Relaxed structures from a DFT study of Hf(NMe2)4 adsorbed on hydroxylated monoclinic ZrO2(001), with 7.5 bridging OH per nm²

They can include metastable forms and reference structures, such as a clean host or a free molecule. Learned potentials proposed many of the starting structures, and made any amorphous part.

A slab (C8H40HfN4O72Zr32), relaxed in r2SCAN+rVV10 with the first 36 atoms held:
157
Lattice="10.2553 0 0 0 10.4642 0 0 0 36" pbc="T T F"
H 3.344 1.965 5.001
H 8.471 1.965 5.001
H 3.344 7.197 5
H 8.47 7.197 5.002
O 3.894 1.322 5.456
O 9.021 1.323 5.457
O 3.893 6.554 5.456
O 9.021 6.554 5.457
H 0.603 0.282 5.557
H 5.73 0.278 5.562
H 0.602 5.511 5.561
H 5.73 5.51 5.561
O 4.349 3.903 5.783
O 9.478 3.904 5.783
O 4.349 9.136 5.783
O 9.477 9.136 5.783
O 1.222 0.825 6.076
O 6.349 0.824 6.078
O 1.222 6.057 6.077
O 6.349 6.056 6.077
Zr 3.026 5.014 6.702
Zr 8.153 5.014 6.702
Zr 3.026 10.246 6.702
Zr 8.154 10.246 6.702
Zr 5.121 2.435 6.93
Zr 10.249 2.435 6.93
Zr 5.122 7.667 6.93
Zr 10.249 7.667 6.93
O 1.74 3.493 7.247
O 6.868 3.492 7.246
O 1.74 8.725 7.247
O 6.868 8.724 7.247
O 3.649 1.244 8.036
O 8.777 1.244 8.037
O 3.649 6.476 8.036
O 8.777 6.476 8.037
O 9.201 3.926 8.335
O 4.069 9.158 8.332
O 9.197 9.152 8.337
O 4.064 3.924 8.353
O 0.868 1.631 8.835
O 5.985 1.649 8.847
O 0.866 6.863 8.833
O 5.98 6.879 8.859
Zr 2.491 2.801 9.249
Zr 7.623 2.806 9.235
Zr 2.498 8.03 9.233
Zr 7.628 8.028 9.244
Zr 4.758 0.226 9.668
Zr 9.888 0.218 9.67
Zr 4.759 5.452 9.689
Zr 9.889 5.459 9.671
O 1.319 4.291 10
O 6.447 4.297 9.981
O 1.298 9.488 10.006
O 6.45 9.528 9.974
O 3.188 1.339 10.629
O 8.311 1.333 10.624
O 3.182 6.574 10.647
O 8.324 6.564 10.624
O 8.787 3.876 10.908
O 3.662 9.112 10.896
O 8.793 9.107 10.93
O 3.651 3.882 10.971
O 0.415 0.944 11.528
O 5.514 0.905 11.573
O 5.516 6.135 11.588
O 0.429 6.191 11.554
Zr 2.089 4.999 11.892
Zr 7.23 5 11.875
Zr 2.104 10.237 11.869
Zr 7.208 10.206 11.868
Zr 4.347 2.399 12.348
Zr 9.45 2.395 12.278
Zr 4.337 7.672 12.298
Zr 9.498 7.656 12.336
O 6.035 8.724 12.635
O 6.019 3.538 12.653
O 0.857 3.565 12.651
O 0.859 8.861 12.766
O 2.75 1.268 13.234
O 7.87 1.283 13.21
O 7.933 6.519 13.21
O 2.76 6.533 13.28
O 8.361 3.961 13.494
O 3.25 9.211 13.452
O 8.328 9.196 13.51
O 3.196 3.97 13.608
O 10.204 1.672 14.245
O 5.086 1.799 14.322
O 5.065 7.015 14.329
O 10.252 6.985 14.334
Zr 1.572 2.848 14.601
Zr 6.843 2.786 14.581
Zr 6.867 7.975 14.593
Zr 1.758 8.118 14.624
Zr 3.847 5.472 14.828
Zr 3.731 0.245 14.9
Zr 8.89 0.2 14.852
Zr 9.048 5.383 14.858
O 5.685 4.497 15.309
O 5.617 9.691 15.317
O 0.467 4.295 15.435
O 0.369 9.617 15.508
H 6.342 5.126 15.688
O 7.593 1.322 15.794
O 2.591 1.636 15.83
O 7.62 6.49 15.752
H 6.229 10.304 15.766
O 2.499 6.562 15.946
O 2.805 9.266 15.956
H 1.053 10.072 16.029
O 8.056 3.878 16.107
O 7.995 9.099 16.098
H 8.585 3.154 16.454
O 3.184 4.281 16.493
H 8.61 8.456 16.461
H 3.587 3.426 16.689
H 0.049 7.167 16.911
H 5.378 6.679 17.004
H 0.645 3.921 17.191
H 3.516 8.269 17.228
H 5.849 8.267 17.613
C 5.254 7.375 17.835
Hf 2.422 5.82 17.897
H 10.171 8.596 17.934
C 10.175 7.495 17.95
N 3.839 7.704 18.039
H 2.334 2.479 18.117
H 5.344 4.443 18.07
N 0.863 3.999 18.2
H 9.174 7.166 18.272
H 9.308 5.065 18.414
H 0.71 1.9 18.491
C 1.423 2.717 18.658
H 5.65 6.889 18.727
N 0.974 6.979 18.796
H 9.209 3.365 18.884
C 9.849 4.255 18.897
C 4.969 4.32 19.087
C 3.697 8.557 19.223
H 4.415 9.386 19.196
H 4.917 3.239 19.297
N 3.676 4.944 19.259
H 2.688 8.96 19.256
H 1.632 2.776 19.726
H 5.723 4.738 19.773
H 10.044 4.528 19.935
H 3.88 7.971 20.127
C 0.724 7.356 20.167
H 0.58 8.444 20.259
C 3.213 4.803 20.623
H 10.066 6.886 20.567
H 2.161 5.092 20.72
H 1.557 7.087 20.817
H 3.29 3.76 20.965
H 3.792 5.415 21.332

A slab (C8H40HfN4O72Zr32), relaxed in r2SCAN+rVV10 with the first 36 atoms held:
157
Lattice="10.2553 0 0 0 10.4642 0 0 0 36" pbc="T T F"
H 3.344 1.965 5.001
H 8.471 1.965 5.001
H 3.344 7.197 5
H 8.47 7.197 5.002
O 3.894 1.322 5.456
O 9.021 1.323 5.457
O 3.893 6.554 5.456
O 9.021 6.554 5.457
H 0.603 0.282 5.557
H 5.73 0.278 5.562
H 0.602 5.511 5.561
H 5.73 5.51 5.561
O 4.349 3.903 5.783
O 9.478 3.904 5.783
O 4.349 9.136 5.783
O 9.477 9.136 5.783
O 1.222 0.825 6.076
O 6.349 0.824 6.078
O 1.222 6.057 6.077
O 6.349 6.056 6.077
Zr 3.026 5.014 6.702
Zr 8.153 5.014 6.702
Zr 3.026 10.246 6.702
Zr 8.154 10.246 6.702
Zr 5.121 2.435 6.93
Zr 10.249 2.435 6.93
Zr 5.122 7.667 6.93
Zr 10.249 7.667 6.93
O 1.74 3.493 7.247
O 6.868 3.492 7.246
O 1.74 8.725 7.247
O 6.868 8.724 7.247
O 3.649 1.244 8.036
O 8.777 1.244 8.037
O 3.649 6.476 8.036
O 8.777 6.476 8.037
O 4.068 3.927 8.343
O 9.197 3.923 8.335
O 4.069 9.156 8.338
O 9.199 9.156 8.334
O 0.861 1.642 8.843
O 5.985 1.645 8.848
O 0.862 6.871 8.841
O 5.981 6.878 8.856
Zr 2.497 2.801 9.243
Zr 7.624 2.802 9.239
Zr 2.495 8.034 9.239
Zr 7.627 8.031 9.239
Zr 4.761 0.222 9.674
Zr 9.887 0.222 9.669
Zr 4.754 5.457 9.683
Zr 9.891 5.451 9.672
O 1.318 4.282 9.993
O 6.443 4.298 9.981
O 1.324 9.528 9.978
O 6.446 9.522 9.983
O 3.187 1.335 10.636
O 8.314 1.333 10.621
O 3.18 6.574 10.644
O 8.316 6.565 10.629
O 3.66 3.876 10.937
O 8.786 3.876 10.916
O 3.663 9.106 10.923
O 8.79 9.104 10.91
O 0.409 6.155 11.548
O 0.404 0.929 11.56
O 5.522 0.909 11.567
O 5.509 6.146 11.594
Zr 2.098 4.992 11.886
Zr 7.209 4.984 11.872
Zr 2.1 10.239 11.866
Zr 7.226 10.228 11.864
Zr 4.351 2.411 12.33
Zr 9.481 2.426 12.305
Zr 9.474 7.632 12.298
Zr 4.325 7.659 12.325
O 6.033 3.507 12.644
O 0.883 8.774 12.637
O 0.883 3.568 12.683
O 6.001 8.77 12.67
O 2.752 1.293 13.247
O 7.918 1.29 13.207
O 7.877 6.524 13.219
O 2.756 6.515 13.269
O 3.227 3.987 13.539
O 8.347 3.978 13.501
O 3.203 9.224 13.499
O 8.339 9.201 13.478
O 5.095 1.752 14.313
O 10.226 1.779 14.31
O 10.221 6.93 14.286
O 5.058 7.035 14.384
Zr 6.858 2.739 14.595
Zr 1.723 2.795 14.613
Zr 6.849 8.046 14.573
Zr 1.649 8.161 14.599
Zr 9.014 0.179 14.835
Zr 8.917 5.449 14.842
Zr 3.781 0.213 14.9
Zr 3.751 5.51 14.878
O 5.607 4.458 15.303
O 0.41 9.55 15.29
O 0.475 4.392 15.438
O 5.671 9.71 15.393
H 6.247 5.075 15.707
H 6.316 10.365 15.743
O 7.615 1.285 15.775
O 2.612 1.485 15.833
O 7.565 6.55 15.78
H 1.069 4.893 16.018
O 2.496 6.716 15.956
O 8.042 3.897 16.096
O 8.077 9.106 16.089
O 2.97 9.186 16.105
O 2.926 4.019 16.151
H 8.648 8.389 16.379
H 8.61 3.228 16.49
H 3.454 3.279 16.472
H 5.348 7.054 16.755
H 0.464 9.158 17.014
H 1.676 0.564 17.575
H 0.548 5.937 17.604
H 4.76 0.024 17.721
N 5.088 7.073 17.744
H 4.289 5.105 17.815
Hf 2.909 8.065 17.78
H 6.076 5.198 17.939
H 6.304 8.793 17.931
N 0.791 9.162 17.994
H 10.246 0.655 18.145
C 5.129 5.669 18.22
C 0.954 0.14 18.27
H 1.412 4.583 18.344
H 7.11 7.271 18.331
C 6.173 7.827 18.412
C 1.036 5.602 18.524
H 9.715 7.609 18.521
C 4.45 0.094 18.766
H 9.108 9.244 18.85
H 3.908 1.044 18.895
N 2.09 6.514 18.895
C 9.997 8.605 18.859
N 3.63 9.426 19.147
H 1.291 0.284 19.296
H 0.256 5.536 19.3
H 5.045 5.675 19.304
H 5.371 0.157 19.368
H 5.903 7.97 19.458
H 0.113 8.521 19.882
C 2.587 6.176 20.212
H 2.911 5.124 20.264
H 3.446 6.794 20.488
C 3.316 9.499 20.557
H 2.931 0.031 20.827
H 2.555 8.769 20.836
H 1.819 6.311 20.993
H 4.201 9.326 21.193
